{"formula": "BiS3Sb3Te3", "sg": "Cm", "xc": "HSE06 hybrid DFT", "computed direct gap E_g^dir [eV]": 0.55, "computed E_g^SOC [eV]": 0.26}
{"formula": "NaBiO2", "sg": "C2/c", "case": "(010) surface", "xc": "r2SCAN+rVV10", "EA (semi-local DFT) [eV]": 2.76, "depth of the valence band maximum below the vacuum level in semilocal DFT [eV]": 4.13}
{"formula": "Nb2RuTa3", "sg": "Imma", "xc": "r2SCAN meta-GGA", "average vacancy-set energy [eV]": 3.24}
{"formula": "In31PS16Te32", "sg": "Cm", "xc": "HSEsol", "ΔH_f [eV atom⁻¹]": -0.44}
{"formula": "As2Mn2Sr", "sg": "I4/mmm", "xc": "HSE06 hybrid DFT", "computed band gap E_g [eV]": 1.04}
{"formula": "zinc blende BeS", "case": "Te replacing S", "xc": "r2SCAN, against HSE06's band edges", "donor ionisation energy (E_C − E_D) [eV]": 3.53, "deepest defect energy level (above the VBM or below the CBM, whichever is closer) [eV]": 0.56}
{"formula": "BaCrO4", "sg": "Pnma", "xc": "r2SCAN+rVV10, with faces that a learned potential relaxed and DFT didn't", "formation energy of a 5 nm nanoparticle from MLIP-relaxed slabs (no DFT relaxation) [eV atom⁻¹]": -2.575}
{"formula": "KMo3Te3", "sg": "P63/m", "case": "(21-30) face", "xc": "r2SCAN+rVV10", "WF [eV]": 3.65}
{"formula": "Al3Gd2", "sg": "R-3m", "xc": "r2SCAN meta-GGA", "bulk modulus B [GPa]": 66}
{"formula": "BiTh", "sg": "Fm-3m", "xc": "r2SCAN+rVV10", "modulus of rigidity (G) [GPa]": 30, "Young's modulus (Y) [GPa]": 80}
{"formula": "Cu3Ni7", "sg": "C2/m", "xc": "DFT (PBEsol)", "volume per atom [A^3/atom]": 10.6}
{"formula": "AuHg7In32Se24", "sg": "P1", "xc": "r2SCAN+rVV10", "computed band gap E_g [eV]": 0.00}
{"formula": "N3Y2Zr2", "sg": "R-3m", "case": "(10-17) face", "xc": "the study of a molecule's splitting in DFT (r2SCAN, on a path from the gas that only a learned potential relaxed)", "remark": "on (10−17)", "r2SCAN H2(g) dissociative chemisorption barrier [eV]": 0}
{"formula": "Ba15Cu8LaO24", "sg": "C2", "xc": "r2SCAN+U", "remark": "the magnetic order is undecided", "magnetic moment [μB per atom]": 0.02}
{"formula": "Sc2Zn16Ge", "sg": "R3m", "xc": "r2SCAN meta-GGA", "magnetic moment [μB per atom]": 0.00}
{"formula": "Ba2ZnO3", "sg": "C2/c", "case": "(010) surface", "xc": "r2SCAN+rVV10", "VBM depth below vacuum [eV]": 2.43}
{"formula": "theta-Al2Cu", "xc": "r2SCAN meta-GGA", "ΔH_f [eV atom⁻¹]": -0.16, "experimental value": "formation enthalpy -9.75 kcal/mol (298 K)"}
{"formula": "Al2InY2", "sg": "Cmmm", "xc": "r2SCAN+rVV10", "volume per atom [A^3/atom]": 22.8}
{"formula": "Al2O11Te4", "sg": "P21/c", "xc": "HSE06 hybrid DFT", "volume per atom [A^3/atom]": 14.4}
{"formula": "InSnTe", "sg": "R-3m", "xc": "HSE06 hybrid DFT", "computed direct gap E_g^dir [eV]": 0.36, "computed E_g^SOC [eV]": 0.22}
{"formula": "ordered Ga0.75Al0.25Se", "sg": "P63mc", "xc": "DD-RSH-CAM with spin-orbit coupling", "computed energy by which the lowest direct gap exceeds the band gap with the DD-RSH-CAM functional [eV]": 0.41}
{"formula": "AsZnZr2", "sg": "P21/m", "case": "(100) face", "xc": "PET-MAD, on structures that it relaxed and DFT didn't", "remark": "on (100), next to Zn and Zr", "E_ads(dissociated CO, adjacent fragments, MLIP//MLIP) [eV]": -3.27}
{"formula": "Ag4CdPm", "sg": "F-43m", "case": "(111) face", "xc": "RPA, on RPBE's structures", "ΔE_ads of CO at the RPA level [eV]": -0.71}
{"formula": "HfZrC2", "sg": "P4/mmm", "case": "(110) surface", "xc": "r2SCAN meta-GGA", "WF [eV]": 4.15}
{"formula": "AsTa", "sg": "Fm-3m", "case": "without spin polarization", "xc": "r2SCAN meta-GGA", "volume per atom [A^3/atom]": 18.0}
{"formula": "Se3SrZr", "sg": "Pnma", "xc": "r2SCAN meta-GGA", "bulk modulus B [GPa]": 49}
{"formula": "MgV3O6", "sg": "P1", "xc": "r2SCAN+U", "magnetic moment [μB per atom]": 0.50}
{"formula": "ordered Ba0.875Sr0.125WO4", "sg": "I-4", "xc": "B3LYP", "ρ [g/cm3]": 6.08, "ΔE vs. competing phases [meV/atom]": 3}
{"formula": "H2LiPS2", "sg": "C2/m", "xc": "r2SCAN+D4", "ρ [g/cm3]": 1.74, "ΔE vs. competing phases [meV/atom]": 22}
{"formula": "AsBaLi2", "sg": "P4/nmm", "xc": "r2SCAN+rVV10", "volume per atom [A^3/atom]": 26.9}
{"formula": "Ge2MnPd3", "sg": "Pnma", "case": "(111) face", "xc": "RPBE", "E_ads(H) from RPBE [eV]": -0.06, "*OH adsorption energy ΔE from RPBE [eV]": -0.57, "E_ads(H) − E_ads(OH) (RPBE) [eV]": 0.51}
{"formula": "orthorhombic Ge5Y3", "xc": "DFT (PBEsol)", "bulk modulus B [GPa]": 83}